| crystal | symmetry | theory | result |
|---|---|---|---|
| NaInSnS₄ | I4̄ | r²SCAN+rVV10 | hole effective mass in the ab plane 2.4 m0; m_h* along c 1.2 m0 |
| Bi₃Se₄ | C2/m | r²SCAN+rVV10 | single-crystal elastic constant C46 0.7 GPa |
| Fr₂SiO₂(OH)₂ | P1̄ | r²SCAN | heat of formation -2.00 eV per atom |
| CoRu | Pmma | r²SCAN | heat of formation 0.18 eV per atom |
| C₁₀H₁₅NO | P2₁ | r²SCAN+rVV10 | electron DOS effective mass 3.0 m0; effective density of states at the conduction band edge at 300 K 1.3e+20 cm^-3; energy offset of the second conduction band from the first 0.15 eV; effective mass (holes) 12 m0; m_h* (DOS) 8.8 m0; N_V (300 K) 6.5e+20 cm^-3 |
| La2Pt9Ga | Cmmm | r²SCAN | La 5d electron count per atom (filled states) 2.0; band center ε_5d − E_F of occupied La states -3.34 eV; La 4f electron count per atom (filled states) 0.2; band center ε_4f − E_F of occupied La states -2.25 eV; Pt 5d electron count per atom (filled states) 8.9; band center ε_5d − E_F of occupied Pt states -3.28 eV |
| TlCuPuSeS₂ | P2₁/m | r²SCAN+rVV10 | μ_Cu -0.09 μB; μ_Pu 4.22 μB; μ_Se -0.08 μB |
| CuAs₁₀ | P1̄ | r²SCAN+rVV10 | heat of formation 0.00 eV per atom |